| formula | space group | functional | remark | ΔE$_{f}$ [eV atom⁻¹] | measured |
|---|---|---|---|---|---|
| PdNi3GeSi | P3m1 | vdW-DF-cx | doubtful: it includes the strain energy of another functional's geometry | -0.4 | - |
| Ag$_{3}$La$_{2}$GaO$_{6}$ | C2/m, no. 12 | SevenNet-0 (machine-learned potential) | - | -1.8 | - |
| CuCd$_{2}$GaTeS$_{3}$ | Cm, no. 8 | DFT-PBEsol | - | -0.5 | - |
| YGa$_{3}$Al$_{2}$ | P$\bar{3}$m1, no. 164 | MACE-MPA-0 (machine-learned potential) | - | -0.3 | - |
| SrAg$_{2}$Te$_{2}$ | P$\bar{3}$m1, no. 164 | r²SCAN+rVV10 | - | -0.8 | - |
| Al$_{2}$PAs | Pca2$_{1}$, no. 29 | DFT (LDA) | doubtful: it includes the strain energy of another functional's geometry | -0.4 | - |
| La$_{2}$YGa$_{6}$ | R$\bar{3}$m, no. 166 | DFT-PBEsol | - | -0.7 | - |
| rock-salt cadmium(II) oxide | - | mBEEF | doubtful: it includes the strain energy of another functional's geometry | -1.2 | formation enthalpy -61 kcal/mol (NaCl structure) |
| ilmenite cadmium metastannate | R$\bar{3}$, no. 148 | DFT-r2SCAN | - | -1.7 | - |
| BaCu$_{2}$Si | Pmmn, no. 59 | DFT-PBEsol | - | -0.3 | - |
| VH$_{4}$O$_{2}$I$_{2}$ | C2/m, no. 12 | DFT-PBEsol | - | -0.9 | - |
| Ta2V2Cr7WMo4 | I-42m | vdW-DF-cx | doubtful: it includes the strain energy of another functional's geometry | 0.0 | - |